Pt3Cu4 (space group R3m); PET-OMat-S (machine-learned potential); elastic stiffness c44 48.89 GPa; polycrystalline Poisson's ratio ν (Hill average) 0.332; longitudinal wave velocity of the polycrystalline aggregate 4.344 km s⁻¹; S-wave velocity of the polycrystalline material 2.180 km s⁻¹; Debye temperature from elastic wave velocities 304.3 K